Calculated properties

K<sub>2</sub>Ti<sub>2</sub>O<sub>5</sub> (potassium dititanate) (C2/m), phosphorus atom occupying an oxygen lattice site (next to 1 Ti), 1 of 20 replaced | HSE06 | substitution energy: 5.70 eV
SrCaSb (I4/mmm) | HSE06 | calculated band gap: 0.64 eV
NbO<sub>2</sub>F (niobium dioxyfluoride) (Imma) | PBEsol | volume: 15.1 Å³ per atom
K<sub>2</sub>LaReN<sub>4</sub> (I-4), (100) surface, d<sub>slab</sub> = 15.2 Å | LDA | ionization potential: 3.89 eV
ZrCuGe (Pnma), hafnium atom occupying a zirconium lattice site, 1 of 8 replaced | PBEsol | density of states within about 0.4 eV of the Fermi level: 0.433 states/eV per atom
TiNiSnS<sub>3</sub> (P2<sub>1</sub>/m), freestanding sheet, 2 monolayers | r2SCAN | calculated band gap: 0.00 eV
MnCo (Pm-3m) | PBEsol+DMFT | largest lasting moment of a d shell in the paramagnet: 3.245 μB | largest instantaneous moment of a d shell: 3.474 μB
Au<sub>3</sub>Ag<sub>2</sub> (P4/m), neutral antisite silver on the gold sublattice (next to 8 Ag and 4 Au), supercell size: 30 atoms | PBEsol | density of states within about 0.4 eV of the Fermi level: 0.248 states/eV per atom
Zn<sub>4</sub>S<sub>3</sub>Te (P-4m2), neutral oxygen interstitial, 32-atom host supercell, chemical potentials taken from the elemental phases | r²SCAN-L (remark: doubtful: it includes the strain energy of another functional's geometry) | formation energy: -0.40 eV
MgNi<sub>9</sub>Sb<sub>2</sub> (P4/mmm), neutral antisite nickel on the magnesium sublattice, supercell size: 48 atoms | r2SCAN | density of states within about 0.4 eV of the Fermi level: 0.661 states/eV per atom | spin polarisation near the Fermi level: -27.32 % | net spin moment of the cell: 5.451 μB | largest spin moment on one atom: 0.864 μB
Co4Pt5Ni (P4/mmm), (110) surface, 5.7 Å film | HSE06 (remark: doubtful: the cells may be in different spin or electronic states, so their differences needn't come from the stated change) | net magnetic moment: 1.24 μB per atom
PdRuF<sub>6</sub> (R-3) | SevenNet-l3i5 (machine-learned potential) | lowest optical phonon at the zone centre (negative if imaginary): 108.4 cm⁻¹